| Compound | Symmetry | Method | Result |
|---|---|---|---|
| Li2Fe5S8 | P2 | DFT-r2SCAN | E_form -0.7 eV/atom |
| Cr3O2F4 | P2_1/c, No. 14 | r2SCAN+U | cell volume per atom 11 Å3/atom |
| LiFe(SO4)2 | P21/c | DFT-r2SCAN | calculated smallest direct gap 1.80 eV |
| GdBrCl | R3m, No. 160 | HSE06+D3 | cell volume per atom 27 Å3/atom |